DFT results

formula	symmetry	method	mean electron effective mass [electron masses]
magnesium cadmium zinc telluride MgCd₂ZnTe₄	P4̄2m, tetragonal	HSE06	0.13
C₇H₅N₃O₆	P1̄, triclinic	LDA	2.45